Pt substituting for Si near the interface between SiO2 and Si(001) (located in Si, interface 1 at a distance of 3.6 Å) was studied in HISS (remark: one site in one model; one charge is only metastable), where its transition level above valence band of Si (+2/+1) equals -0.33 eV and its transition level above valence band of Si (-1/-2) equals 1.56 eV.
Within HISS, a silicon monovacancy near the interface of Si4O5N2 with the (001) face of silicon (0.6 Å on the Si side of interface 2, site with 2 O and 2 Si bonded neighbours) (remark: one site in one model; one charge is only metastable; includes a wider rearrangement of the stack; the carrier is trapped on other atoms nearby; the same calculation in HSE06 missed its lab check) is found to have a transition level above valence band of Si (+1/0) of -0.16 eV.
a silicon monovacancy near the interface of Si3N4 with the (111) face of silicon (4.6 Å into the Si from interface 1, at a site bonded to 4 Si) was studied in HSE06 hybrid DFT (remark: one site in one model; a nearby site is lower; a lower state of another sort isn't counted; this method missed its lab check), where its transition level above valence band of Si (+1/0) equals 0.01 eV, its transition level below conduction band of Si (+1/0) equals 1.11 eV, its transition level above valence band of amorphous Si3N4 (+1/0) equals 1.47 eV, its transition level below conduction band of amorphous Si3N4 (+1/0) equals 2.97 eV, its transition level above valence band of Si (0/-1) equals 0.80 eV and its transition level below conduction band of Si (0/-1) equals 0.33 eV.
Ge on Si's site near the interface of HfO2/SiO2 on Si(001) (1.2 Å into the amorphous SiO2 from interface 2, the first interface of SiO2 with HfO2, at a site bonded to 4 O) was studied in r2SCAN meta-GGA (remark: one site in one model; one charge is only metastable; includes a wider rearrangement of the stack; the same calculation in HSE06 missed its lab check), where its transition level above valence band of Si (0/-1) equals 1.01 eV and its transition level above valence band of Si (-1/-2) equals -0.25 eV.
Within r2SCAN meta-GGA, an interstitial O atom near the interface of a HfO2 layer on Si(001) (interface 2, HfO2 against the lower (001) face of Si, 0.9 Å into the Si, bonded to 2 Si when charged 0, to 2 Si when charged -2) (remark: one site in one model; one charge is only metastable; its rebonding leaves an atom further out short of a bond; the defect moves or rebonds away from this site; the same calculation in HSE06 missed its lab check) is found to have a transition level above valence band of Si (-1/-2) of -0.56 eV.
a silicon monovacancy near the interface of Si2N2O with the (001) face of silicon (0.9 Å into the Si from interface 2, at a site bonded to 1 N + 1 O + 2 Si) was studied in HSE06 hybrid DFT (remark: one site in one model; one charge is only metastable; includes a wider rearrangement of the stack; the carrier is trapped on other atoms nearby; this method missed its lab check), where its transition level above valence band of Si (-1/-2) equals 1.35 eV, its transition level below conduction band of Si (-1/-2) equals -0.23 eV, its transition level above valence band of amorphous Si2N2O (-1/-2) equals 3.14 eV and its transition level below conduction band of amorphous Si2N2O (-1/-2) equals 1.87 eV.
H_i near the interfaces of the ZrO2/SiO2/Si(001) stack (1.0 Å into amorphous ZrO2 from interface 3 (the second SiO2/ZrO2 interface), bonded to 1 O at charge +1 and to 2 Zr at charge -1) was studied in HISS (remark: one site in one model; not converged with the cell's size; its depth differs with its charge; the same calculation in HSE06 missed its lab check), where its transition level above valence band of Si (+1/-1) equals 0.65 eV.